## MgRu2Al10 [Cmcm]
r²SCAN results
Ru 4d orbital occupancy per atom: 7.7
occupied Ru 4d band center relative to the Fermi level: -2.81 eV
Al 3p orbital occupancy per atom: 2.2
occupied Al 3p band center relative to the Fermi level: -4.01 eV

## Ce2ReAl3 [P63/mmc]
r²SCAN results
Al 3p orbital occupancy per atom: 2.1
occupied Al 3p band center relative to the Fermi level: -2.77 eV

## CsUTeO6 [#74]
r²SCAN results
Cs 5p orbital occupancy per atom: 6.0
centre of gravity of the occupied Cs 5p states with respect to the top of the valence band: -8.12 eV
U 6d orbital occupancy per atom: 1.6
centre of gravity of the occupied U 6d states with respect to the top of the valence band: -4.76 eV
U 5f orbital occupancy per atom: 2.6
centre of gravity of the occupied U 5f states with respect to the top of the valence band: -2.07 eV

## Fr3Sn2Br7 [#139]
r2SCAN+rVV10 results
Sn 5s orbital occupancy per atom: 1.9
centre of gravity of the occupied Sn 5s states with respect to the top of the valence band: -6.14 eV
Sn 5p orbital occupancy per atom: 1.6
Br 4p orbital occupancy per atom: 5.5
centre of gravity of the occupied Br 4p states with respect to the top of the valence band: -3.41 eV

## Ba2MgO2Cl2 [#139]
r²SCAN results
Ba 5p orbital occupancy per atom: 6.0
centre of gravity of the occupied Ba 5p states with respect to the top of the valence band: -11.09 eV
O 2p orbital occupancy per atom: 5.5
centre of gravity of the occupied O 2p states with respect to the top of the valence band: -1.12 eV
Cl 3p orbital occupancy per atom: 5.8
centre of gravity of the occupied Cl 3p states with respect to the top of the valence band: -3.16 eV

## Hf2Zr3N4 [P-3m1]
r²SCAN results
Hf 5d orbital occupancy per atom: 2.3
occupied Hf 5d band center relative to the Fermi level: -4.78 eV
Zr 4d orbital occupancy per atom: 2.7
occupied Zr 4d band center relative to the Fermi level: -2.64 eV
N 2p orbital occupancy per atom: 4.1
occupied N 2p band center relative to the Fermi level: -5.42 eV

## TiCo6Al5 [#65]
r²SCAN results
Ti 3d orbital occupancy per atom: 2.9
occupied Ti 3d band center relative to the Fermi level: -2.65 eV
Co 3d orbital occupancy per atom: 8.0
occupied Co 3d band center relative to the Fermi level: -2.08 eV
Al 3p orbital occupancy per atom: 2.4
occupied Al 3p band center relative to the Fermi level: -4.17 eV

## Cu6NbVSe8 [#111]
r²SCAN results
Se 4p orbital occupancy per atom: 4.6
centre of gravity of the occupied Se 4p states with respect to the top of the valence band: -3.39 eV

## Co7B3 [#186]
r²SCAN results
Co 3d orbital occupancy per atom: 7.8
occupied Co 3d band center relative to the Fermi level: -2.84 eV
B 2p orbital occupancy per atom: 2.8
occupied B 2p band center relative to the Fermi level: -4.97 eV

## Ta2Fe3Al [#194]
r²SCAN results
Ta 5d orbital occupancy per atom: 4.1
occupied Ta 5d band center relative to the Fermi level: -2.44 eV
Fe 3d orbital occupancy per atom: 6.8
occupied Fe 3d band center relative to the Fermi level: -2.66 eV
Al 3p orbital occupancy per atom: 2.6
occupied Al 3p band center relative to the Fermi level: -3.50 eV

## C11H14N2O2 [#15]
r2SCAN+rVV10 results
N 2p orbital occupancy per atom: 3.5
centre of gravity of the occupied N 2p states with respect to the top of the valence band: -2.77 eV

## Pd12SiBi3 [#123]
r²SCAN results
Bi 6p orbital occupancy per atom: 3.0
occupied Bi 6p band center relative to the Fermi level: -4.70 eV

## C14H13Cl2NO4 [#2]
r2SCAN+rVV10 results
C 2p orbital occupancy per atom: 2.6
centre of gravity of the occupied C 2p states with respect to the top of the valence band: -4.70 eV
H 1s orbital occupancy per atom: 0.7
centre of gravity of the occupied H 1s states with respect to the top of the valence band: -5.51 eV
O 2p orbital occupancy per atom: 4.5
centre of gravity of the occupied O 2p states with respect to the top of the valence band: -3.45 eV

## Fe5Co6Rh [#65]
r²SCAN results
Fe 3d orbital occupancy per atom: 6.6
occupied Fe 3d band center relative to the Fermi level: -3.42 eV
Co 3d orbital occupancy per atom: 7.7
occupied Co 3d band center relative to the Fermi level: -2.93 eV
Rh 4d orbital occupancy per atom: 8.4
occupied Rh 4d band center relative to the Fermi level: -3.43 eV

## EuThF6 [#67]
r²SCAN results
Eu 5d orbital occupancy per atom: 0.6
centre of gravity of the occupied Eu 5d states with respect to the top of the valence band: -8.19 eV
Eu 4f orbital occupancy per atom: 7.0
centre of gravity of the occupied Eu 4f states with respect to the top of the valence band: -0.05 eV
Th 6d orbital occupancy per atom: 1.1
centre of gravity of the occupied Th 6d states with respect to the top of the valence band: -8.74 eV

## Ce2Pd3Ge5 [#72]
r²SCAN results
Ge 4s orbital occupancy per atom: 1.4
occupied Ge 4s band center relative to the Fermi level: -8.90 eV
Ge 4p orbital occupancy per atom: 2.7
occupied Ge 4p band center relative to the Fermi level: -3.46 eV

## Mg2Al2Se4S [#164]
r2SCAN+rVV10 results
Al 3p orbital occupancy per atom: 1.6
Se 4p orbital occupancy per atom: 4.8
centre of gravity of the occupied Se 4p states with respect to the top of the valence band: -2.79 eV
S 3p orbital occupancy per atom: 5.4
centre of gravity of the occupied S 3p states with respect to the top of the valence band: -2.44 eV

## La6RuGa3 [#14]
r²SCAN results
La 5d orbital occupancy per atom: 2.2
occupied La 5d band center relative to the Fermi level: -1.57 eV
La 4f orbital occupancy per atom: 0.2
occupied La 4f band center relative to the Fermi level: -1.14 eV
Ru 4d orbital occupancy per atom: 7.4
occupied Ru 4d band center relative to the Fermi level: -2.03 eV

## La2GaAl2 [#12]
r²SCAN results
La 5d orbital occupancy per atom: 2.1
occupied La 5d band center relative to the Fermi level: -1.45 eV
La 4f orbital occupancy per atom: 0.1
occupied La 4f band center relative to the Fermi level: -1.17 eV
Ga 4s orbital occupancy per atom: 1.0
occupied Ga 4s band center relative to the Fermi level: -6.60 eV

## Zr2Ru5InSi2 [#127]
r²SCAN results
Zr 4d orbital occupancy per atom: 2.8
occupied Zr 4d band center relative to the Fermi level: -2.48 eV
Ru 4d orbital occupancy per atom: 7.5
occupied Ru 4d band center relative to the Fermi level: -2.48 eV
In 5s orbital occupancy per atom: 1.0
occupied In 5s band center relative to the Fermi level: -6.41 eV

## NbPt2Cu [#123]
r²SCAN results
Nb 4d orbital occupancy per atom: 4.1
occupied Nb 4d band center relative to the Fermi level: -2.80 eV
Pt 5d orbital occupancy per atom: 8.9
occupied Pt 5d band center relative to the Fermi level: -3.73 eV
Cu 3d orbital occupancy per atom: 9.7
occupied Cu 3d band center relative to the Fermi level: -2.26 eV

## GdPb3 [#221]
r²SCAN results
Gd 5d orbital occupancy per atom: 2.1
occupied Gd 5d band center relative to the Fermi level: -2.56 eV
Gd 4f orbital occupancy per atom: 7.1
occupied Gd 4f band center relative to the Fermi level: -6.13 eV
Pb 6s orbital occupancy per atom: 1.7
occupied Pb 6s band center relative to the Fermi level: -8.53 eV

## SrRh3Cu2 [#191]
r²SCAN results
Rh 4d orbital occupancy per atom: 8.4
occupied Rh 4d band center relative to the Fermi level: -2.21 eV
Cu 3d orbital occupancy per atom: 9.7
occupied Cu 3d band center relative to the Fermi level: -2.81 eV

## BaFe(PO4)F2 [#14]
r2SCAN+U results
O 2p orbital occupancy per atom: 5.1
centre of gravity of the occupied O 2p states with respect to the top of the valence band: -2.60 eV
F 2p orbital occupancy per atom: 5.7
centre of gravity of the occupied F 2p states with respect to the top of the valence band: -3.70 eV

## Sc4Mg5Co2 [#10]
r²SCAN results
Sc 3d orbital occupancy per atom: 2.1
occupied Sc 3d band center relative to the Fermi level: -1.44 eV
Co 3d orbital occupancy per atom: 8.0
occupied Co 3d band center relative to the Fermi level: -1.91 eV

## Sr2Ga3Sn [#69]
r²SCAN results
Sn 5p orbital occupancy per atom: 3.3
occupied Sn 5p band center relative to the Fermi level: -2.45 eV

## IrPdZn4 [#12]
r²SCAN results
Ir 5d orbital occupancy per atom: 8.6
occupied Ir 5d band center relative to the Fermi level: -2.55 eV
Pd 4d orbital occupancy per atom: 9.6
occupied Pd 4d band center relative to the Fermi level: -3.35 eV
Zn 3d orbital occupancy per atom: 10
occupied Zn 3d band center relative to the Fermi level: -7.59 eV

## Rb3MoH7 [#42]
r²SCAN results
Rb 4p orbital occupancy per atom: 6.0
centre of gravity of the occupied Rb 4p states with respect to the top of the valence band: -10.99 eV
Mo 4d orbital occupancy per atom: 5.1
centre of gravity of the occupied Mo 4d states with respect to the top of the valence band: -1.51 eV
H 1s orbital occupancy per atom: 1.3
centre of gravity of the occupied H 1s states with respect to the top of the valence band: -2.20 eV

## C20H30Li2N2O12 [#2]
r2SCAN+rVV10 results
C 2p orbital occupancy per atom: 2.7
centre of gravity of the occupied C 2p states with respect to the top of the valence band: -5.15 eV
O 2p orbital occupancy per atom: 4.9
centre of gravity of the occupied O 2p states with respect to the top of the valence band: -4.70 eV
N 2p orbital occupancy per atom: 3.8
centre of gravity of the occupied N 2p states with respect to the top of the valence band: -5.73 eV

## BaNpMoO6 [#5]
r2SCAN+U results
Mo 4d orbital occupancy per atom: 3.7
centre of gravity of the occupied Mo 4d states with respect to the top of the valence band: -4.01 eV
O 2p orbital occupancy per atom: 4.7
centre of gravity of the occupied O 2p states with respect to the top of the valence band: -3.78 eV

## CsIn5S8 [C2/m]
r²SCAN results
Cs 5p orbital occupancy per atom: 6.0
centre of gravity of the occupied Cs 5p states with respect to the top of the valence band: -7.54 eV
In 5s orbital occupancy per atom: 0.9
centre of gravity of the occupied In 5s states with respect to the top of the valence band: -5.50 eV
In 5p orbital occupancy per atom: 1.5
S 3p orbital occupancy per atom: 4.7

## MgCdSeS [#156]
r2SCAN+rVV10 results
Cd 4d orbital occupancy per atom: 10
centre of gravity of the occupied Cd 4d states with respect to the top of the valence band: -7.76 eV
Se 4p orbital occupancy per atom: 5.3
centre of gravity of the occupied Se 4p states with respect to the top of the valence band: -1.92 eV
S 3p orbital occupancy per atom: 5.4
centre of gravity of the occupied S 3p states with respect to the top of the valence band: -2.46 eV